First-principles data

[r²SCAN+U] Ru2WO6 in P21/c: largest atomic moment = 0.59 μB, magnetisation = 0.00 T
[r²SCAN+rVV10] Ni4Co3V9B18N18Cl32 in Cm (remark: the magnetic order is undecided): largest atomic moment = 2.58 μB, magnetisation = 0.08 T, lead of parallel spins over the best other order = -39 meV per magnetic atom
[r2SCAN] Co2Rh3Ge3 in Pbam: largest atomic moment = 1.25 μB, magnetisation = 0.00 T, size of the spin polarisation at Fermi level = 0.00 %, lead of parallel spins over the best other order = -64 meV per magnetic atom
[r2SCAN] Ag5(HF2)2F8 in C2/m (remark: the magnetic order is undecided): largest atomic moment = 0.53 μB, magnetisation = 0.05 T
[r²SCAN+rVV10] KCu2Cl4F in P21/c: largest atomic moment = 0.63 μB, magnetisation = 0.00 T, lead of parallel spins over the best other order = -4 meV per magnetic atom
[r²SCAN+rVV10] GeMo2O7 in P21 (remark: the magnetic order is undecided): largest atomic moment = 0.15 μB, magnetisation = 0.01 T, size of the spin polarisation at Fermi level = 11 %, lead of parallel spins over the best other order = 1 meV per magnetic atom
[r2SCAN] Ca2MoCu in Cmcm (remark: the magnetic order is undecided): largest atomic moment = 0.02 μB, magnetisation = 0.00 T, size of the spin polarisation at Fermi level = 2 %
[r2SCAN] MnRu3 in P63/mmc: largest atomic moment = 3.27 μB, magnetisation = 0.25 T, size of the spin polarisation at Fermi level = 4 %, lead of parallel spins over the best other order = 168 meV per magnetic atom
[r2SCAN] Mn2CoNi2 in C2/m: largest atomic moment = 3.47 μB, magnetisation = 0.00 T, size of the spin polarisation at Fermi level = 0.00 %, lead of parallel spins over the best other order = -46 meV per magnetic atom
[r²SCAN+U] BiCuMnGeO6 in Pnma: largest atomic moment = 3.31 μB, magnetisation = 0.00 T, lead of parallel spins over the best other order = -19 meV per magnetic atom
[r2SCAN] Cr2CoGa in Immm: largest atomic moment = 2.56 μB, magnetisation = 0.00 T, size of the spin polarisation at Fermi level = 0.00 %; vs observed: Cr2CoGa (phase not stated): saturation magnetisation 0.0528 T (possibly incomplete atomic order)
[r²SCAN+rVV10] ZrTaV2Se6 in C2/m: largest atomic moment = 1.90 μB, magnetisation = 0.00 T, size of the spin polarisation at Fermi level = 0.00 %, lead of parallel spins over the best other order = -40 meV per magnetic atom
[r2SCAN] LiCo2O4 in Fd-3m: largest atomic moment = 0.37 μB, magnetisation = 0.19 T, size of the spin polarisation at Fermi level = 100 %, lead of parallel spins over the best other order = 9 meV per magnetic atom
[r2SCAN] AuInGa2O6 in Cm: largest atomic moment = 0.83 μB, magnetisation = 0.00 T, lead of parallel spins over the best other order = -25 meV per magnetic atom
[r²SCAN+rVV10] Mo3CoP4 in Pm: largest atomic moment = 1.18 μB, magnetisation = 0.00 T, size of the spin polarisation at Fermi level = 0.00 %, lead of parallel spins over the best other order = -37 meV per magnetic atom
[r2SCAN] BaMgCo2N2 in P42/mcm: largest atomic moment = 1.52 μB, magnetisation = 0.00 T, lead of parallel spins over the best other order = -295.3 meV per magnetic atom
[r2SCAN] Sc7Si3 in R-3 (remark: the magnetic order is undecided): largest atomic moment = 0.33 μB, magnetisation = 0.09 T, size of the spin polarisation at Fermi level = 11 %, lead of parallel spins over the best other order = -1 meV per magnetic atom
[r2SCAN] LiFe2NbO6 in Pbcn: largest atomic moment = 3.64 μB, magnetisation = 0.00 T, lead of parallel spins over the best other order = -319 meV per magnetic atom
[OFR2] HfMn3Co3Ni in R-3m: largest atomic moment = 3.31 μB, magnetisation = 1.63 T, size of the spin polarisation at Fermi level = 62 %, lead of parallel spins over the best other order = 92 meV per magnetic atom
[r2SCAN] Mn3Rh4O11H in P-6m2 (remark: the magnetic order is undecided): largest atomic moment = 2.94 μB, magnetisation = 0.00 T, size of the spin polarisation at Fermi level = 0.00 %
[r²SCAN+rVV10] Zn3Fe2Ga4Te12 in I-42m: largest atomic moment = 3.41 μB, magnetisation = 0.00 T, lead of parallel spins over the best other order = -397 meV per magnetic atom
[r2SCAN] Ti2Co2In in P4/mbm: largest atomic moment = 1.04 μB, magnetisation = 0.00 T, size of the spin polarisation at Fermi level = 0.00 %, lead of parallel spins over the best other order = -26 meV per magnetic atom
[r²SCAN+U] tetragonal spinel CuFe2O4: largest atomic moment = 3.99 μB, magnetisation = 1.41 T, lead of parallel spins over the best other order = -57 meV per magnetic atom; vs observed: CuFe2O4 (spinel): saturation magnetisation 0.176 T (293 K)
[r²SCAN+U+rVV10] Fe3TaO7 in R-3m (remark: the magnetic order is undecided): largest atomic moment = 4.08 μB, magnetisation = 0.39 T, lead of parallel spins over the best other order = -62 meV per magnetic atom
[r2SCAN] CaCo3C in Pm-3m: largest atomic moment = 1.29 μB, magnetisation = 0.00 T, size of the spin polarisation at Fermi level = 0.00 %, lead of parallel spins over the best other order = -29 meV per magnetic atom
[r2SCAN] Mg2Ga2Tc2O9 in P-3c1: largest atomic moment = 1.69 μB, magnetisation = 0.00 T, lead of parallel spins over the best other order = -69.1 meV per magnetic atom
[r²SCAN+U] AgMoPO4F2 in P-1: largest atomic moment = 1.13 μB, magnetisation = 0.00 T, size of the spin polarisation at Fermi level = 0.00 %, lead of parallel spins over the best other order = -6 meV per magnetic atom
[r²SCAN+rVV10] FeScGeSe5 in Cm: largest atomic moment = 3.43 μB, magnetisation = 0.00 T, lead of parallel spins over the best other order = -315 meV per magnetic atom
[r2SCAN] Mn20Al3C6 in Fm-3m: largest atomic moment = 3.01 μB, magnetisation = 0.00 T, size of the spin polarisation at Fermi level = 0.00 %, lead of parallel spins over the best other order = -80 meV per magnetic atom
[PBEsol] FePd2 in Pnma: largest atomic moment = 3.14 μB, magnetisation = 1.07 T, size of the spin polarisation at Fermi level = 71 %, lead of parallel spins over the best other order = 50 meV per magnetic atom
[r²SCAN+U] Lu2Mn2O5 in Pnnm: largest atomic moment = 4.07 μB, magnetisation = 0.00 T, lead of parallel spins over the best other order = -59.6 meV per magnetic atom
[r2SCAN] YMnNi4 in F-43m: largest atomic moment = 4.14 μB, magnetisation = 0.80 T, size of the spin polarisation at Fermi level = 73 %, lead of parallel spins over the best other order = 30 meV per magnetic atom